{"formula": "2H-tungsten(IV) selenide", "case": "Fe_i defect", "xc": "DD-RSH-CAM", "Fe–Se nearest-neighbour bond length for charge +2 [Å]": 2.35, "Fe–Se nearest-neighbour bond length for charge +1 [Å]": 2.30, "Fe–Se nearest-neighbour bond length for charge 0 [Å]": 2.31}
{"formula": "zinc-blende ZnSe", "sg": "F-43m", "case": "interstitial Fe", "xc": "hybrid DFT (HSE06)", "Fe–Se nearest-neighbour bond length for charge +2 [Å]": 2.45, "Fe–Zn nearest-neighbour bond length for charge +1 [Å]": 2.60}
{"formula": "wurtzite cadmium(II) selenide", "sg": "P63mc", "case": "Fe_Cd defect", "xc": "DD-RSH-CAM", "Fe–Se nearest-neighbour bond length for charge +1 [Å]": 2.46, "magnitude of the Fe displacement from its lattice site for defect charge +1 [Å]": 0.01, "Fe–Se nearest-neighbour bond length for charge 0 [Å]": 2.54, "magnitude of the Fe displacement from its lattice site for defect charge 0 [Å]": 0.02}
{"formula": "α-germanium monoselenide", "sg": "Pnma", "case": "Fe_i defect", "xc": "r2SCAN+rVV10", "remark": "this charge state isn't settled", "Fe–Se nearest-neighbour bond length for charge +2 [Å]": 2.37, "Fe–Ge nearest-neighbour bond length for charge +1 [Å]": 2.35, "Fe–Ge nearest-neighbour bond length for charge 0 [Å]": 2.39, "Fe–Ge nearest-neighbour bond length for charge -1 [Å]": 2.30}